HSE06 hybrid DFT gives the complex formed by beryllium at a substitutional site and aluminum at a substitutional site in diamond (C) (charge 0, spin 1/2, about Cs symmetry, nucleus: C with 3 C at 1.50 to 1.53 Å and 1 Al at 1.87 Å, 2.78 Å from the atom with the most spin, mean of 2 alike) an isotropic HFCC for ¹³C of 21.3 MHz, an anisotropic ¹³C HFC A_aniso (A∥ = A_iso + 2A_aniso) of 9.50 MHz, a Voronoi spin population of the atom of 0.077 electrons, a Ns↑ − Ns↓ in the atom's PAW sphere of 0.004 electrons and a l = 1 component of the spin population in the atom's PAW sphere of 0.050 electrons.
HSE06 hybrid DFT gives the complex formed by nitrogen on the carbon site and a carbon antisite on the silicon site in 3C-SiC (3C polytype, charge 0, spin 1/2, about C3v symmetry, nucleus: C with 3 C at 1.56 Å, part of the defect and with the most spin) an isotropic HFCC for ¹³C of 79.5 MHz, an anisotropic ¹³C HFC A_aniso (A∥ = A_iso + 2A_aniso) of 46.4 MHz, a Voronoi spin population of the atom of 0.440 electrons, a Ns↑ − Ns↓ in the atom's PAW sphere of 0.020 electrons and a l = 1 component of the spin population in the atom's PAW sphere of 0.252 electrons.